Calculations on Ni3CN [Cmcm] with GGA-PBEsol yield a near-Fermi-level density of states (DOS, window half-width ≈ 0.4 eV) of 0.582 states/eV per atom.
Calculations on P substituting for S in CuAlSSe [Cc] (1 in 10) with r²SCAN yield an a-axis length of 7.713 Å, a lattice parameter b of 7.719 Å, a unit cell dimension c of 6.604 Å, a mean distance between the dopant and its 4 nearest neighbours of 2.262 Å and a relative change in mean atomic volume of 0.397 %.
With r²SCAN, we obtain for Sn6Pd4La [#121] a cell volume per atom of 23 Å³/atom.
With PBEsol+DMFT, we obtain for Co3Fe4(0001) surface [#166] (11.3-Å-thick slab) a largest screened d-shell local moment in the paramagnetic phase of 2.820 μB and a maximum equal-time d-shell moment of 2.937 μB.
With r²SCAN, we obtain for Ag3PO4 [R3c] an a-axis length of 8.511 Å and a unit cell dimension c of 10.46 Å.
Calculations on a Fe_Co center in PtCoGeSi [#26] (1 of 8 replaced) with r²SCAN yield a near-Fermi-level density of states (DOS, window half-width ≈ 0.4 eV) of 0.264 states/eV per atom.
With r²SCAN, we obtain for a sheet of HfZrTi2S8 [C2/m] (1 layer) a theoretical bandgap energy of 0.7 eV.
Calculations on Pd3PtNi4Ge2Ti2 [I4mm] with GGA-PBEsol (remark: doubtful: the average over energy may be far from the value at the Fermi level itself, and can even change the other way) yield a near-Fermi-level density of states (DOS, window half-width ≈ 0.4 eV) of 0.510 states/eV per atom.